DFT results

[GGA-PBE] monoclinic AlGa3Au2P6 in Cm: mean distance from the Au site to its 4 nearest neighbours = 2.429 Å